Calculated properties

Pb2HfO4 (C2/c, No. 15)
functional: DFT-PBE
formation energy: -2.1 eV/atom